{"compound": "CoAl (cobalt aluminide)", "space_group": "Pm-3m", "system": "C(i), most stable site, C next to 2 Co and 4 Al", "method": "r2SCAN meta-GGA", "remark": "run without spin, though r2SCAN would give the crystal moments", "C vibrational energy ħω (lowest of three modes, frozen host lattice) [meV]": 65, "ħω_2 of C in the frozen host (ω1 ≤ ω2 ≤ ω3) [meV]": 65, "highest vibrational mode energy ħω of C (host atoms fixed) [meV]": 129}